formula & symmetry & case & method & E_vac − E_VBM [eV] \\
\hline
Pt5NiGe4(010) surface & Amm2 & 3.5 Å thick film & DFT-HSE06 & 5.09 \\